Computed values

Task: estimate the DFT-r2SCAN result for B3C3N2 (P-4m2).
Answer: atomic volume 6.0 A^3/atom

Q: What does r²SCAN+U give for PdMn3F8 (Cmmm)?
A: The mass density is 4.38 g/cc and the decomposition energy ΔE_d (compound minus competing phases) is 19 meV atom⁻¹.

Q: What does DFT-r2SCAN give for Ca3Ru (Cmmm) (remark: the magnetic order is undecided)?
A: The largest atomic magnetic moment is 0.75 μB, the magnetization is 0.00 T, the absolute DOS spin polarization at E_F is 0.00 % and the energy change from FM to the most stable non-FM ordering is -4 meV per magnetic atom.

Q: What does DFT-r2SCAN give for AlMnSi2 (C2/m)?
A: The mass density is 3.56 g/cc, the decomposition energy ΔE_d (compound minus competing phases) is 143 meV atom⁻¹, the E_coh is 4.13 eV atom⁻¹ and the density of states at the Fermi energy is 0.26 per eV per atom.

Task: estimate the DFT-r2SCAN result for Ti2MgSe3 (P63/mmc).
Answer: largest atomic magnetic moment 1.32 μB, magnetization 0.00 T, absolute DOS spin polarization at E_F 0.00 % and energy change from FM to the most stable non-FM ordering -96 meV per magnetic atom

Task: estimate the r²SCAN+rVV10 result for K2PrCl5 (Pnma).
Answer: mass density 3.03 g/cc and decomposition energy ΔE_d (compound minus competing phases) -35 meV atom⁻¹

Task: estimate the DFT-HSE06 result for InBH4 (Cmcm).
Answer: calculated minimum direct band gap 3.49 eV

Q: What does DFT-r2SCAN give for La5Mn3N8 (Pmmm)?
A: The r2SCAN saturation magnetization μ_0M_s is 0.00 T.